crystal; symmetry; system; functional; remark; result
tetragonal MoCu5(110) slab; P4/mmm; 3.6 Å thin film; DFT (PBEsol); -; work function 4.66 eV
K2NaSbO4; I-4; (100) surface, 6.1 Å film; DFT (r2SCAN); doubtful: it includes the strain energy of another functional's geometry; surface energy 0.34 J/m²